compound, symmetry, case, theory, remark, result
Ti48Al12N40 in the amorphous state, -, "quenched from the liquid, stationary atoms", r2SCAN + Kubo-Greenwood on PBEsol geometries, this method missed its lab check on glasses; a learned potential made the glass, residual resistivity ρ0 243 μΩ·cm
cubic scandium trialuminide, Pm-3m, "randomly distributed Ta_Sc substitutional defects, Sc-site fraction 48%, overall site fraction 12.0/100, no phonons, direction-averaged", PBEsol + Kubo-Greenwood, -, residual resistivity ρ0 32.7 μΩ·cm; specific residual resistivity of the defects ρ0/c 2.7 μΩ cm per % of sites
NiSi, Pnma, "randomly placed V atoms on Ni sites, 3.1 per 100 lattice sites, or 6% of the Ni sites, begun with parallel moments, atoms at rest, averaged over directions, two spin channels in parallel", LDA + Kubo-Greenwood on PBEsol geometries, spin mixing could raise it, residual resistivity ρ0 93.4 μΩ·cm; specific residual resistivity of the defects ρ0/c 30 μΩ cm per % of sites
Ti30Si45O25 in the amorphous state, -, "quenched from the liquid, stationary atoms", r2SCAN + Kubo-Greenwood on PBEsol geometries, "this method missed its lab check on glasses; glasses richer in Si come out far too low; its elements have begun to separate, so it may depend on the cell's size; a learned potential made the glass", residual resistivity ρ0 268 μΩ·cm